DFT results

When perovskite BaTiO3 ((111) film at +2% biaxial strain, space group Cm) is calculated with r2SCAN+rVV10 (remark: not checked against measurements), the mean barium–ligand distance is 2.858 Å, the shortest Ba bond length is 2.759 Å, the ECoN(Ba) is 11.8, the maximum displacement of barium atoms from their ideal sites is 0.13 Å, the mean titanium–ligand distance is 1.932 Å and the shortest Ti bond length is 1.864 Å.
We ran r2SCAN+rVV10 on BaZrO3 crystallized in a perovskite lattice (coherently strained (001) film, biaxial ε_∥ = -2%, I4/mcm symmetry) (remark: not checked against measurements) and found that its mean barium–ligand distance is 2.901 Å, its shortest Ba bond length is 2.792 Å, its ECoN(Ba) is 11.1, its maximum displacement of barium atoms from their ideal sites is 0.00 Å, its mean zirconium–ligand distance is 2.086 Å and its shortest Zr bond length is 2.070 Å.
When perovskite BaSnO3 ((111) film at +2% biaxial strain, space group R-3m) is calculated with r2SCAN+rVV10 (remark: not checked against measurements; functionals give different space groups), the mean barium–ligand distance is 2.940 Å, the shortest Ba bond length is 2.911 Å, the ECoN(Ba) is 12.0, the maximum displacement of barium atoms from their ideal sites is 0.00 Å, the mean tin–ligand distance is 2.080 Å and the shortest Sn bond length is 2.080 Å.